Simulation summary

CoSc2VN4 in P2_1/c | DFT-r2SCAN | formation enthalpy -1.3 eV/atom
Ni3CuGeSi3 in Pm | r2SCAN+rVV10 | net magnetic moment μ 0.0 μ_B/atom